RPBE + defect scattering theory gives interstitial oxygen in rhodium silicide (P213) (remark: not checked against measurements; only the initial slope, as a whole at.% may add far less) a residual resistivity per atomic percent in the dilute limit of 518 μΩ cm per at.%.